When the band of the symmetric N-C stretch of CH3 bonded to N (one mode per cell) at the reacting site after the step SiMe3(NMe2) → SiMe3* + NMe2* on GaAs(110), clean surface (supercell cross-section 1.4 nm²) is calculated with PBEsol (remark: the product may have lower forms), the average length of the stretching bonds is 1.439 angstrom. We ran HSE06 on r2SCAN+rVV10 geometries on a bilayer of GaSe-type GaInS2 (S-Ga-In-S from the bottom) on SnS2 in AbC BccB stacking (stacking listed bottom to top, anions in uppercase, layers strained to a common in-plane lattice constant) (remark: not checked against measurements) and found that its VBM energy at 0.28 of the way from Γ to K, with the vacuum level above the slab set to zero is -7.123 eV, its layer-projected weight of the valence band maximum (VBM) on layer 1 from the bottom is 7 %, its layer-projected weight of the valence band maximum (VBM) on layer 2 from the bottom is 93 %, its E_CBM(M) − E_vac (top side) is -5.443 eV, its CBM weight on layer 1 from the bottom is 98 % and its CBM weight on layer 2 from the bottom is 2 %. We ran r2SCAN+rVV10 on the reaction SnH3* → SnH2* + H* (decomposition of an adsorbed fragment; the group's H moves to a surface Ge atom that is bonded to its site, and its Sn atom bonds to a surface Ge atom that is bonded to its site) at neighbouring atoms of two dimers in one row (Ge-SnH3 and Ge-H) on (001)-(2×1) surface of Ge, clean away from the reaction site (periodic surface cell, 2.56 nm²) (remark: a state with two lone dangling bonds may have a lower, spin-polarized form) and found that its d_H-Ge (new bond, final state) is 1.55 angstrom and its d_Sn-Ge (new bond, final state) is 2.62 angstrom. When an O atom (bonded to 1 Ga and 2 Zn; 3.50 Å from the defect) at an O vacancy holding one H (charge -1; as H on metal; the missing O was bonded to 3 Ga; nearest metals Ga at 1.5 Å, Ga at 1.9 Å, Ga at 2.0 Å, Zn at 2.5 Å and Zn at 3.4 Å) in amorphous GaZnO_x (Ga/Zn = 1/2) is calculated with r2SCAN (remark: such values missed their lab check; a learned potential made the glass; it may ionize in a larger cell; metals trap two of the electrons, and in HSE06 such forms are almost never as stable as charge +1), the ¹⁷O QCC (C_Q) is 5.78 MHz and the electric-field-gradient (EFG) asymmetry η is 0.27. We ran LAK on r2SCAN geometries on a Zn atom (bonded to 4 O; 3.73 Å from the defect) at an O vacancy (charge +2; the missing O was bonded to 4 Zn; nearest metals Zn at 1.9 Å, Zn at 2.2 Å, Zn at 2.5 Å, Zn at 2.5 Å and Zn at 3.3 Å) in amorphous InZnO_x (In/Zn = 1/5) (remark: such values missed their lab check; a learned potential made the glass) and found that its ⁶⁷Zn quadrupole coupling C_Q (eQV_zz/h) is 22.9 MHz. We ran r2SCAN+rVV10//rev-vdW-DF2 on atomic H adsorbed on Rh(111) precovered with 1.3 hfac per nm² (1.57 nm² cell, hfac: hexafluoroacetylacetonate) (remark: the same calculation in rev-vdW-DF2 missed its lab check on clean surfaces; the slab's lower magnetic state isn't used) and found that its formation energy referenced to gas-phase H₂ is -0.61 eV. We ran r2SCAN on PBEsol geometries on Pt replacing Mo at a ⟨100⟩ dislocation of edge character in cubic Mo (space group #229) (Burgers vector b = ⟨100⟩, ξ = ⟨011⟩, glide on (011), linear defect density of 1 per 8.9 Å) (remark: this method missed its lab check in other metals) and found that its Eb to the dislocation, positive if attractive is 1.48 eV. When a 6L WSe₂ stack with AbA BcB CaC BcB AbA BcB stacking (registry given bottom first, anions in caps) is calculated with HSE06 on r2SCAN+rVV10 geometries (remark: not checked against measurements), the ΔV (electrostatic potential averaged over atomic sites, layer 2 − layer 1, counted from the bottom) is -38.3 mV, the ΔV (electrostatic potential averaged over atomic sites, layer 3 − layer 2, counted from the bottom) is -45.2 mV, the ΔV (electrostatic potential averaged over atomic sites, layer 4 − layer 3, counted from the bottom) is 45.2 mV, the ΔV (electrostatic potential averaged over atomic sites, layer 5 − layer 4, counted from the bottom) is 45.4 mV and the ΔV (electrostatic potential averaged over atomic sites, layer 6 − layer 5, counted from the bottom) is -52.1 mV. When an O atom (bonded to 2 Al at 1.82 to 1.83 Å and 1 Ga at 1.95 Å; 2.5 Å from the defect's centre; 1.0 Å into the amorphous Al2O3 from the interface at the Ga face (0001) of Al0.25Ga0.75N) at an O vacancy (charge +1; spin moment 1 μB; 3.0 Å into the amorphous Al2O3 from the interface at the Ga face (0001) of Al0.25Ga0.75N) in a stack of Al₂O₃/Al₀.₂₅Ga₀.₇₅N(0001) is calculated with PBEsol ΔSCF on HSE06 geometries (remark: atoms' shifts narrowly missed their lab check; one small model of the interface; the glass has partly ordered), the initial-state contribution to the O 1s core-level shift relative to the same atom without the defect is 0.75 eV and the final-state term of ΔEB(O 1s) relative to the same atom in the defect-free model is -0.25 eV. When the point defect Os_Ni in cubic nickel silicide (NiSi₂) (space group #225) (chemical potentials bounded by the elemental phases or spontaneous vacancy formation, competing compounds not considered) is calculated with RPBE on r2SCAN geometries (remark: not checked against measurements), the defect formation energy of dissolved Os, Ni-rich chemical potentials, bulk Os reference is -0.10 eV and the defect formation energy of dissolved Os, Si-rich chemical potentials, bulk Os reference is -1.04 eV. We ran TASK on r2SCAN geometries on cubic BN (F-43m) with S/(S+N) = 6.25% (5.3×10²¹ cm⁻³) (neutral dopants arranged periodically, fixed undoped r2SCAN cell, without spin-orbit interaction) (remark: the same calculation in HSE06 missed its lab check) and found that its m*e,opt is 0.484 m₀ and its Drude plasma frequency is 3.89 eV. When Zn_i at the a-SiO₂/a-InGaZnO₄ interface (model no. 2) (0.7 Å into the amorphous SiO2 from interface 1, bonded to 4 O at charge +2, bonded to 4 O at charge 0, Fermi level at the VBM of amorphous InGaZnO4, against hcp Zn) is calculated with HISS (remark: one site in one model; not converged with the cell's size; a hybrid's energy for a metal is a doubtful reference; not checked against measurements), the ΔHf (q = +1) is -2.57 eV. When Co on Ti's site in tetragonal SrTiO3 (space group I4/mcm) (charge +1, spin 1, about C1 symmetry, nucleus: Ti with 6 O at 1.84 to 2.11 Å, 3.96 Å from the atom with the most spin) is calculated with r2SCAN on HSE06 geometries (remark: hardly checked against measurements for such a metal; a lower, rearranged state exists; some of the distortion may be the host's own; in a test radical the isotropic part was over 25% off the all-electron value), the ⁴⁷Ti Fermi contact term a_iso is 0.07 MHz and the dipolar hyperfine constant T for ⁴⁷Ti (A∥ = a_iso + 2T) is 0.20 MHz. When B on C's site next to B on C's site in 3C-SiC (space group F-43m) (3C polytype, charge +1, spin 1/2, about Cs symmetry) is calculated with HSE06 (remark: probably depends on the cell's size), the combined contribution of all boron atoms to the net spin magnetisation is 0.24 electrons, the combined contribution of all carbon atoms to the net spin magnetisation is 0.63 electrons and the combined contribution of all silicon atoms to the net spin magnetisation is 0.13 electrons. We ran r2SCAN+rVV10 on a substrate-free Hf₀.₅Zr₀.₅O₂ film 6 cation layers thick, cut parallel to the (101) plane of the tetragonal P42/nmc crystal (hkl in the 3.6 × 3.6 × 5.2 Å setting, alternating-plane Hf/Zr ordering, unpassivated, 2 Gd-substituted Hf sites and 1 O vacancy per 45 Å² cell, dopants in the first cation layer from the surface) (remark: not checked against measurements; the doped film is only metastable) and found that its mean Δ bond vector, doped vs undoped, in cation layer 1 from the dopant-side face is 0.41 angstrom, its mean Δ bond vector, doped vs undoped, in cation layer 2 from the dopant-side face is 0.43 angstrom, its mean Δ bond vector, doped vs undoped, in cation layer 3 from the dopant-side face is 0.10 angstrom, its mean Δ bond vector, doped vs undoped, in cation layer 4 from the dopant-side face is 0.03 angstrom, its mean Δ bond vector, doped vs undoped, in cation layer 5 from the dopant-side face is 0.01 angstrom and its mean Δ bond vector, doped vs undoped, in cation layer 6 from the dopant-side face is 0.01 angstrom. We ran PBEsol on HSE06 geometries on the Ta_Hf–Mg_Hf pair in hafnium zirconium oxide (HfZrO₄) (space group #7) (polar orthorhombic phase, Hf and Zr in alternate (001) planes, charge 0, spin 1/2, about C1 symmetry, nucleus: Hf with 7 O at 2.02 to 2.27 Å, 2.27 Å from the atom with the most spin) (remark: the isotropic part lacks core polarization) and found that its ¹⁷⁷Hf isotropic hyperfine parameter a_iso is -13.7 MHz and its ¹⁷⁷Hf anisotropic hyperfine parameter b (A∥ = a + 2b) is -0.55 MHz. When one impact of a neutral 35 eV Ar atom on clean Cu(111) surface (normal incidence, aimed 0.1 Å from the center of the widest gap in the top layer, impact parameters 1.36 and 1.47 Å to two top-layer Cu atoms, slab temperature 0 K, depth measured from the topmost host atom (negative above it)) is calculated with r2SCAN molecular dynamics (remark: one trajectory, not a mean), the lattice kinetic energy of the slab at time 1 fs is 0.00 eV, the lattice kinetic energy of the slab at time 6 fs is 0.00 eV, the lattice kinetic energy of the slab at time 11 fs is 0.00 eV, the lattice kinetic energy of the slab at time 16.1 fs is 0.01 eV, the lattice kinetic energy of the slab at time 21.4 fs is 0.20 eV and the lattice kinetic energy of the slab at time 26.3 fs is 2.36 eV. When the Hᵢ–Hᵢ pair in β-Si₃N₄ (space group #176) (total magnetic moment 1 μB for q = -1 and 0 μB for q = -2, metastable configuration at q = -1) is calculated with r2SCAN (remark: one charge is never the lowest (negative U); the pair isn't bound at some charges; such values missed their lab check), the Franck–Condon shift dFC in charge state -1, from the geometry of charge state -2 is 0.81 eV, the S (q = -1, from the q = -2 geometry) is 12, the effective vibrational energy ħΩ of the charge -1 state along the -1/-2 configuration coordinate is 61 meV, the Franck–Condon shift dFC in charge state -2, from the geometry of charge state -1 is 1.39 eV, the S (q = -2, from the q = -1 geometry) is 16 and the effective vibrational energy ħΩ of the charge -2 state along the -1/-2 configuration coordinate is 83 meV. We ran HSE06 on r2SCAN geometries on InAs:Al (F-43m, N_Al = 5.6×10²⁰ cm⁻³, 3.12% of In sites) (periodically repeated neutral impurity, at the pure host's r2SCAN+rVV10 lattice constants, SOC not included) (remark: this method missed its lab check) and found that its calculated doped-minus-undoped band gap difference using the host-like band edges is 0.028 eV. When ZnO:Mo (P6₃mc) with [Mo] = 5.9×10²⁰ cm⁻³ (1.39% of Zn sites) (neutral dopant in a 3m configuration, repeated periodically, cell clamped at the dopant-free r2SCAN lattice, SO coupling ignored) is calculated with r2SCAN (remark: not checked against measurements), the mean energy of the lowest minority-spin Mo d level in the conduction band above the valence band edge is 3.14 eV, the low-energy edge of the first minority-spin molybdenum d level in the conduction band, referenced to the valence band top is 3.06 eV, the upper band edge of the lowest minority-channel Mo d state in the conduction band relative to the VBM is 3.26 eV, the occupancy of the lowest Mo d level in the conduction band, minority spin is 0.0 % and the localization on Mo of the lowest minority-spin Mo d level in the CB is 67 %. We ran r2SCAN on a suspended (110)-oriented film, 4.06 nm in thickness, of cubic ScAl intermetallic (space group #221) (17-atomic-layer-thick film) (remark: this method missed its lab check on elements' work functions) and found that its work function Φ is 3.69 eV. We ran HSE06 at r2SCAN's lattice on the N_O–Ge_Ga pair in β-Ga₂O₃ (charge state 0, occupying a 4-coordinated Ga site and a 4-coordinated O site, Cs point symmetry) and found that its N–Ge bond length at the defect is 1.786 angstrom. When a Ga atom (bonded to 4 O; 3.90 Å from the defect) at an O vacancy holding one H (charge +1; as H on metal; the missing O was bonded to 1 In and 2 Ga; nearest metals Ga at 1.6 Å, In at 2.1 Å, Ga at 2.1 Å, In at 3.5 Å and Ga at 3.7 Å) in amorphous InGaO_x (In/Ga = 1/1) is calculated with r2SCAN (remark: not checked against measurements; a learned potential made the glass; without the cell's charged background, about 0.2 eV higher per unit of positive charge; with the core hole its sign may differ), the Ga 1s XPS binding energy shift (initial-state approximation) referenced to the mean of all Ga sites in the defect-free film is 0.24 eV and the Ga 1s binding energy shift without final-state effects, relative to the same atom in the absence of the defect is 0.00 eV. We ran HSE06+D3(BJ) on interstitial H near the interface of amorphous Al2O3 on SnO(001) (depth 0.0 Å in SnO from interface 1, O-bonded (1) at charge +1, Sn-bonded (1) at charge -1) (remark: one site in one model; one charge is only metastable; its depth differs with its charge; this method missed its lab check) and found that its E(+1/-1) − EV, with EV of SnO is 1.25 eV, its trap depth below the SnO conduction band edge, +1/-1 transition is -1.01 eV, its trap energy ET − EV for the +1/-1 transition, with respect to the a-Al₂O₃ valence band is 4.24 eV and its energy from the +1/-1 transition level up to the amorphous Al₂O₃ CBM is 1.20 eV.